| Compound | Space group | System | Theory | Remark | Result |
|---|---|---|---|---|---|
| wurtzite GaN | - | (0001) film at -2% biaxial strain, lowest unconstrained path found for polarization reversal in 48 formula units | DFT-r2SCAN | not checked against measurements | polarisation switching barrier 133.8 meV per formula unit |
| amorphous mixed oxide of indium, gallium and zinc in the atomic proportions 1:1:2 | - | O atom (bonded to 1 In, 1 Ga and 2 Zn at 1.84 to 2.19 Å), melt-quench model no. 4, without defects | DFT-r2SCAN | such values missed their lab check; a learned potential made the glass; the sign means little, as η is near 1 | C_Q (e²qQ/h) of ¹⁷O -4.12 MHz; EFG tensor asymmetry 0.98 |
| α-cristobalite SiO2(101) at a single-silanol coverage of 4.9 groups/nm² | - | etch step (*O)3Ge(OH) + HF(g) → (*O)3GeF + H2O(g) (HF replacing OH; Ge in place of the reacting Si atom), lateral cell size: 1.63 nm² | rev-vdW-DF2//r²SCAN+rVV10 | not checked against measurements | initial-state adsorption energy Ead (negative for binding) -0.59 eV; energy of reaction for infinitely separated reactants and products -0.07 eV; final-state energy relative to the separated reactants (products still adsorbed) -0.73 eV; desorption energy of the gas-phase product 0.66 eV |
| diffusion of the Rh vacancy in bulk CsCl-type RhAl | - | - | DFT-r2SCAN | not checked against measurements | Em 3.64 eV |
| single H adatom on a clean TiN(111) slab terminated by Ti | - | - | rev-vdW-DF2 | the program warned about an electronic state | dTS(ad–Ti), shortest, lowest-barrier hop 1.92 angstrom; hTS of the easiest hop (zero at the clean surface's outermost atom) 1.22 angstrom; atoms-in-molecules (AIM) charge at the saddle point of the minimum-barrier hop -0.64 e; adatom local spin magnetic moment, magnitude, by Hirshfeld analysis at the saddle of the minimum-barrier hop 0.02 μB |
| one Ru atom adsorbed on the Cu(110) slab with an applied equibiaxial tensile strain of 1.5% | - | - | r²SCAN+rVV10 | the adatom is metastable, as it's lower once it enters or rearranges the surface | d(ad–Cu), shortest, most stable site 2.42 angstrom; vertical adatom height in the most favourable adsorption site, referenced to the clean surface's outermost atom 1.18 angstrom; QTAIM (Bader) charge at the minimum-energy site -0.03 e; abs(ms) of the adatom from Hirshfeld partitioning, lowest-energy adsorption site 2.25 μB |
| rutile germanium dioxide | P4_2/mnm, No. 136 | Cu_i defect, at the lowest point of the migration energy curve | DFT-r2SCAN | not checked against measurements | relaxation volume ΔV_rel of the +2 charge state, Fermi energy at the valence band edge 15.5 Å^3; relaxation volume of the defect with charge +2, electron chemical potential at the CBM 32.0 Å^3 |
| the aqueous cleavage of the Si-H bond of SiH(GeH3)2-H (a cluster model of SiGe) by OH⁻ | - | 3 further explicit waters, etchant at 1 mol/L, associative path | DLPNO-CCSD(T)/CBS//B3LYP-D4 plus ωB97M-V/SMD solvation | this method missed its lab check | ΔGRC relative to isolated reactants (T = 25 °C) 33.4 kJ/mol; ΔG_TS1 relative to the sum of the isolated reactants (Si–O bond making, T = 25 °C) 60.0 kJ/mol; G(first intermediate, adduct) − G(separated reactants) at 25 °C 25.6 kJ/mol; Gibbs free energy of TS2 (Si–H bond cleavage) relative to the separated reactants at 25 °C 80.7 kJ/mol; relative free energy of the bond-cleaved second intermediate bearing a new group on its center (25 °C, sum of isolated reactants set to zero) 66.5 kJ/mol; ΔG(separated reactants → product complex) at 25 °C -61.9 kJ/mol |
| Ru(0001)-(1×1)-H with H in all fcc hollows | - | N atom (in C9H24NO3Si, which has no bond to the surface; bonded to 3 H and C; donating an H bond to O) of reacted (3-aminopropyl)triethoxysilane (turned into C9H24NO3Si (with H from the slab, with no bond to the surface)), surface coverage 0.63 nm⁻² | r²SCAN ΔSCF on r²SCAN+rVV10 geometries | its lab check passed, but had no case like this; other products may be lower; a charge-transfer final state, so the main line may lie higher | BE(N 1s) relative to the Fermi edge with single-line experimental calibration 401.98 eV |
| two-atom system of uncharged Rh and Pd in free space | - | spin-polarized (unrestricted), lowest state found | scalar-relativistic r²SCAN | - | net number of unpaired spins at a separation of 2 Å 3; net number of unpaired spins at a separation of 2.2 Å 3 |
| t-phase ZrO2 (P42/nmc) with 12.5% Ga (cation-site basis) and 3.12% compensating O vacancies (O-site basis) | - | in-plane lattice fixed to the polar phase's (001) plane at -2% biaxial strain, most stable orientation of this phase, one Zr28Ga4O62 special quasirandom structure | r²SCAN+rVV10 | not checked against measurements; the tetragonal cell is distorted, and is tetragonal only on average | orientationally averaged ε∞ 4.96 |
| polar orthorhombic zirconia | - | Cl_i defect | DFT-r2SCAN | this charge state isn't settled | chlorine Bader net charge at a total defect charge of -3 -0.70 e |
| β-Si3N4(0001) with 6.0 OH and 6.0 NH per nm², carrying the product of Ru(dmbd)(CO)3 → Ru(dmbd)(CO)2* + CO | - | reaction Ru(dmbd)(CO)2* + H2 → Ru(dmbd)(CO)2(H2) (which leaves the surface), 1.50 nm² periodic slab model | ωB97M-V//r²SCAN+rVV10 | not checked against measurements; the saddle may be that of another motion; the slab has a lower form | activation barrier from the adsorbed state 0.48 eV; ETS relative to the separated reactants 0.38 eV |
| tungsten disilicide | - | surface step with line direction [3-31] on the (110) plane, C11b structure, unreconstructed, one layer high, from the vicinal (2 1 -3) surface with terraces 3.4 Å wide | LDA on rescaled PBEsol geometries | such dipoles came out smaller than the few measured ones | dipole moment per step-edge period μ_step (positive for a work function decrease) 0.027 D |
| an extra F atom in amorphous W2N | - | mean over cells, without zero-point energy | PBEsol on rescaled r²SCAN geometries | not checked against measurements; the glass itself settled at a site, which makes this unsure; a most stable site has a host atom moved to another place, and a lower one may have been missed; a cell of the glass isn't fully settled; leaves out a cell with no converged saddle; for H in metallic glasses such barriers are mostly above the measured ones; a learned potential made the glass | activation energy of the diffusion coefficient 2.91 eV |
| amorphous InGaZnO4 quenched at 270 K/ps | - | O vacancy (charge +1; the missing O was bonded to 3 In and 1 Ga; nearest metals In at 2.1 Å, In at 2.3 Å, Ga at 2.7 Å, In at 2.8 Å and In at 3.6 Å) | LAK on r²SCAN geometries | not checked against measurements; a learned potential made the glass; it may ionize in a larger cell; this form is never the stable one in HSE06 | RMS field spread σB of the whole In, Ga and H EPR hyperfine pattern about its center of gravity 539.7 mT; overall ESR hyperfine broadening from In, Ga and H nuclei (standard deviation σ, single dominant nucleus excluded) 27.5 mT; spin delocalization (participation ratio, fraction of the ~170-atom cell) 0.033 |
| a shorted capacitor of wurtzite Al0.67Sc0.33N (0001) on Ti-ended TiN(111) and under Al(111) | - | 8 cation planes thick, ordered alloy with zigzag chains of the rarer cation, rock-salt TiN and fcc Al strained to fit the film, abrupt single-domain model, polarized toward the top interface | RPBE on r²SCAN+rVV10 geometries | not checked against measurements; the bottom electrode is strained by up to 5.6% | internal electric field along the film normal (positive along the polarization) 2.4 MV/cm |
| wurtzite beryllium oxide | - | Li_Be defect, charge state -1, free-carrier scattering neglected, defect concentration 1 × 10²⁰ cm⁻³, directionally averaged | r²SCAN + T-matrix and Boltzmann transport | this method missed its lab check on dopants that give free carriers; the defect's scattering is probably a little low | lattice thermal conductivity at 300 K with a boundary scattering length of 20 nm 47.5 W m⁻¹ K⁻¹; lattice thermal conductivity at 300 K with a boundary scattering length of 100 nm 112 W m⁻¹ K⁻¹; lattice thermal conductivity at 300 K with a boundary scattering length of 1000 nm 189 W m⁻¹ K⁻¹ |
| Ir adatom on freestanding 1H-MoS2 (monolayer, ε = 4% biaxial tension) with one S vacancy on each side, nearest to each other | - | - | rev-vdW-DF2 on r²SCAN+rVV10 geometries | not checked against measurements; leaving the opening costs more | permeation barrier across the sheet, referenced to the landing site 0.39 eV |
| gaseous THF | - | name: tetrahydrofuran | PBE0-D3(BJ)//ωB97X-D3(BJ) | - | vertical IE 9.30 eV; IP_ad 9.05 eV |
| Σ19 (331)[1-10] symmetric tilt grain boundary in diamond-cubic C | - | - | DFT-r2SCAN | not checked against measurements | grain boundary energy per unit area 1.837 J m-2; grain boundary excess volume per unit area 0.06 angstrom |
| c-silicon | - | Hf_Si defect, charge-state-specific ground-state geometry | DFT-HSE06 | - | ΔEf (q = 0) at a hydrostatic volume change ΔV/V0 = -1.5% 141 meV; ΔEf (q = 0) at a hydrostatic volume change ΔV/V0 = +1.5% -139 meV; E_form(ε_biax = -2%) − E_form(ε_biax = 0), (001) plane, q = 0 202 meV; E_form(ε_biax = +2%) − E_form(ε_biax = 0), (001) plane, q = 0 -257 meV; ΔE^f (q = 0, σ ∥ [110], ε = -1%) 48 meV; ΔE^f (q = 0, σ ∥ [110], ε = +1%) -61 meV |
| gaseous CHFBrI | - | name: bromofluoroiodomethane | CCSD(T)//ωB97X-D3(BJ) | - | vertical IE 9.89 eV |
| Cu2O | Pn-3m | F on O's site | DFT-HSE06 | a charge may not be stable; this method missed its lab check on levels | zero-phonon energy for electron capture at a centre of charge 0 1.27 eV; relaxation energy for electron capture in charge state 0 0.13 eV; average phonon energy for electron capture in charge state 0 34 meV; Huang–Rhys factor S (lower bound, electron capture, q = 0) 3.8; classical electron capture barrier for charge state 0 2.50 eV; luminescence peak if a centre of charge 0 captures an electron radiatively 1.14 eV |